Computed values

formula  system  method  remark  result
W at the Rh Σ3 (112)[1-10] symmetric tilt GB (fcc)  solute coverage of one atom per 0.71 nm²  RPBE  the same calculation in r2SCAN missed its lab check  lowest segregation energy, referenced to a substitutional site in bulk Rh (negative values favour segregation) 0.06 eV
P at the coincidence interface of Rh(111) with N-terminated TiN(111)  one solute atom per 1.00 nm², matched at 16:13 surface cells, rotated by 13.9°, TiN strained by -0.4% and -0.4%  PBEsol  not checked against measurements; an idealized interface, with no sites tried inside the TiN  lowest segregation energy, referenced to a substitutional site in bulk Rh (negative values favour segregation) -0.56 eV
Ti at the Rh(111)/TaN(0001) coincidence interface with Ta-terminated WC-type TaN  substitutional at the Rh site under greatest compression, 1.00 nm² per solute, 16:13 supercell matching, rotation 13.9°, in-plane strain in TaN of 1.5% and 1.5%  r²SCAN  not checked against measurements; an idealized interface, with no sites tried inside the TaN  segregation energy from substitutional solution in bulk rhodium (negative when the solute is bound) 0.29 eV
Co at the Rh(111)/β-Si3N4(0001) coincidence interface  area per solute 1.56 nm², supercell with 25:3 surface cells, rotation angle 30°, in-plane strains in Si3N4 of 2% and 2%  RPBE  not checked against measurements; an idealized interface, with no sites tried inside the Si3N4  lowest segregation energy, referenced to a substitutional site in bulk Rh (negative values favour segregation) -0.22 eV